Simulation summary

PBEsol gives Eu-doped m-HfO₂ (P21/c), 6.25 cat% Eu, with 1.56% compensating O vacancies (unstressed, disorder represented by a single Hf₃₀Eu₂O₆₃ quasirandom cell) (remark: not checked against measurements) an orientationally averaged ε∞ of 4.88. PBEsol gives monoclinic (P21/c) HfO₂ with Zr on 75% of cation sites, the dopants filling adjacent cation planes in turn, normal to the polar phase's b axis (no applied stress or strain, modeled with a Zr₂₄Hf₈O₆₄ cell) (remark: not checked against measurements) an orientationally averaged ε∞ of 5.22. HSE06 predicts that polar orthorhombic ZrO₂ whose cation sites are 6.25% Al and 3.12% Si, with 1.56% of the O sites vacant to compensate (unstressed, disorder represented by a single Zr₂₉Al₂SiO₆₃ quasirandom cell) (remark: not checked against measurements; the polar phase is strongly distorted) has an orientationally averaged ε∞ of 4.54. HSE06 gives Ti-substituted Pca2₁ HfO₂, 18.8% of cation sites (unstressed, disorder represented by a single Hf₂₆Ti₆O₆₄ quasirandom cell) (remark: not checked against measurements) an orientationally averaged ε∞ of 4.61. LDA predicts that tetragonal (P42/nmc) Hf₀.₅Zr₀.₅O₂ co-doped with Y on 12.5% and Ge on 6.25% of the cation sites, with compensating vacancies on 3.12% of the O sites (unstressed, disorder represented by a single Hf₁₃Zr₁₃Y₄Ge₂O₆₂ quasirandom cell) (remark: not checked against measurements) has an orientationally averaged ε∞ of 5.17. LDA gives tetragonal (P42/nmc) HfO2 with Ba on 3.12% of the cation sites and Nb on 6.25% of the cation sites (stress-free, one quasi-random Hf29Nb2BaO64 cell) (remark: not checked against measurements; the tetragonal cell is distorted, and is tetragonal only on average) an orientationally averaged ε∞ of 5.31. HSE06 predicts that lanthanum-substituted ZrO₂ in the ferroelectric o-phase (Pca21) with a cation doping level of 6.25%, a compensating vacancy concentration of 1.56% of O sites and sequential dopant filling of adjacent (001) cation layers (no applied stress or strain, modeled with a Zr₃₀La₂O₆₃ cell) (remark: not checked against measurements) has an orientationally averaged ε∞ of 4.64. LDA gives tetragonal (P42/nmc) ZrO2 with uncompensated vacancies on 3.12% of the O sites (clamped to the polar phase's (111) plane at 0% biaxial strain, in its own lowest orientation, Zr32O62 cell) (remark: not checked against measurements) an orientationally averaged ε∞ of 6.25. LDA predicts that polar orthorhombic (Pca21) Hf0.5Zr0.5O2 with Ga on 12.5% of the cation sites and compensating vacancies on 3.12% of the O sites (stress-free, one quasi-random Hf14Zr14Ga4O62 cell) (remark: not checked against measurements) has an orientationally averaged ε∞ of 5.16. LDA gives HfO₂ in the tetragonal P42/nmc phase with 3.12% anion-site N substitution and compensating vacancies on 1.56% of the O sites (epitaxially constrained to the polar phase's +2% biaxially strained (111) plane, in its own most stable orientation, Hf₃₂O₆₁N₂ cell) (remark: not checked against measurements; the tetragonal cell is distorted, and is tetragonal only on average) an orientationally averaged ε∞ of 5.24. r2SCAN predicts that Sc/Ta co-doped tetragonal HfO₂ (P42/nmc) with 3.12% Sc and 3.12% Ta on the cation sites (unstressed, disorder represented by a single Hf₃₀ScTaO₆₄ quasirandom cell) (remark: not checked against measurements; the tetragonal cell is distorted, and is tetragonal only on average; the cell is held, and may deform if free) has an orientationally averaged ε∞ of 4.73. r2SCAN+rVV10 predicts that ZrO₂:La,H (P21/c monoclinic) with 6.25% cation-site La and 3.12% anion-site H (unstressed, disorder represented by a single Zr₃₀La₂O₆₂H₂ quasirandom cell) (remark: not checked against measurements) has an orientationally averaged ε∞ of 4.90. HSE06 gives Ge-doped t-ZrO₂ (P42/nmc) at 6.25% of cation sites, with dopants filling successive neighbouring cation planes perpendicular to the polar-phase c axis (no applied stress or strain, modeled with a Zr₃₀Ge₂O₆₄ cell) (remark: not checked against measurements) an orientationally averaged ε∞ of 4.68. r2SCAN gives tetragonal (P42/nmc) Hf0.5Zr0.5O2 with Lu on 6.25% of the cation sites and compensating vacancies on 1.56% of the O sites (clamped to the polar phase's (001) plane at 0% biaxial strain, in its own lowest orientation, one quasi-random Hf15Zr15Lu2O63 cell) (remark: not checked against measurements; the tetragonal cell is distorted, and is tetragonal only on average) an orientationally averaged ε∞ of 4.80. HSE06 predicts that monoclinic (P21/c) HfO2 with Ce on 12.5% of the cation sites, with the dopants filling adjacent cation planes in turn, normal to the polar phase's c axis (stress-free, Hf28Ce4O64 cell) (remark: not checked against measurements) has an orientationally averaged ε∞ of 4.40. HSE06 predicts that polar o-ZrO₂ with 6.25% of the cations replaced by Sr and 3.12% of the O sites left vacant as compensation (unstressed, disorder represented by a single Zr₃₀Sr₂O₆₂ quasirandom cell) (remark: not checked against measurements) has an orientationally averaged ε∞ of 4.56. HSE06 gives polar orthorhombic (Pca21) HfO2 with Lu on 18.8% of the cation sites and compensating vacancies on 4.69% of the O sites (stress-free, one quasi-random Hf26Lu6O61 cell) (remark: not checked against measurements; the polar phase is strongly distorted; a more distorted form of the stress-free polar phase is lower) an orientationally averaged ε∞ of 4.24. LDA predicts that polar o-Hf₀.₅Zr₀.₅O₂ with 12.5% of the cations replaced by La and 3.12% of the O sites left vacant as compensation ((111)-oriented film at +2% biaxial strain, single Hf₁₄Zr₁₄La₄O₆₂ special quasirandom structure) (remark: not checked against measurements; the polar phase is strongly distorted) has an orientationally averaged ε∞ of 5.22. LDA gives the polar Pca2₁ phase of ZrO₂ with 3.12 cat.% Lu and 3.12 cat.% Nb (unstressed, disorder represented by a single Zr₃₀LuNbO₆₄ quasirandom cell) (remark: not checked against measurements) an orientationally averaged ε∞ of 5.53. r2SCAN+rVV10 predicts that P42/nmc-phase Hf₀.₅Zr₀.₅O₂ with 6.25% Ge cation substitution and uncompensated vacancies on 1.56% of the O sites (unstressed, disorder represented by a single Hf₁₅Zr₁₅Ge₂O₆₃ quasirandom cell) (remark: not checked against measurements; the tetragonal cell is distorted, and is tetragonal only on average) has an orientationally averaged ε∞ of 4.93. PBEsol gives tetragonal (P42/nmc) Hf0.5Zr0.5O2 with Fe on 6.25% of the cation sites and compensating vacancies on 1.56% of the O sites (stress-free, one quasi-random Hf15Zr15Fe2O63 cell) (remark: not checked against measurements; the cell is held, and may deform if free) an orientationally averaged ε∞ of 5.49. LDA predicts that HfO₂ in the monoclinic P21/c phase with cation-site fractions of 3.12% Y and 3.12% Sc and a compensating O-site vacancy fraction of 1.56% (unstressed, disorder represented by a single Hf₃₀YScO₆₃ quasirandom cell) (remark: not checked against measurements) has an orientationally averaged ε∞ of 4.93. HSE06 predicts that HfO₂:Ga,Nb (12.5 and 12.5 cat%, respectively) in the monoclinic P21/c phase (unstressed, disorder represented by a single Hf₂₄Ga₄Nb₄O₆₄ quasirandom cell) (remark: not checked against measurements) has an orientationally averaged ε∞ of 4.42. LDA gives monoclinic (P21/c) Hf0.5Zr0.5O2 with Bi on 18.8% of the cation sites and compensating vacancies on 4.69% of the O sites (stress-free, one quasi-random Hf13Zr13Bi6O61 cell) (remark: not checked against measurements) an orientationally averaged ε∞ of 5.42.